Q: What does PBEsol give for the band of the antisymmetric Ge-H stretch of GeH3 bonded to Ge (4 modes per cell) at the reacting site after the step Ge2H6(g) → GeH3* + GeH3* (at the two atoms of one dimer (bare Ge and bare Ge)) on otherwise H-covered Si(001)-2×1 (2.4 nm² cell) (remark: the product may have lower forms)?
A: The average bond length for the stretching mode is 1.536 Å.